Calculated properties

| compound | system | method | remark | nuclear quadrupole coupling constant C_Q of ⁶⁷Zn [MHz] |
|---|---|---|---|---|
| amorphous InGaZnO4 | Zn atom (bonded to 4 O; 3.26 Å from the defect) at interstitial H (charge -1; as H on metal; nearest metals Ga at 1.6 Å, Ga at 2.1 Å, Zn at 3.3 Å, In at 3.3 Å and Ga at 3.3 Å) | LAK on r2SCAN geometries | such values missed their lab check; a learned potential made the glass; usually not the lowest form at this charge | -18.9 |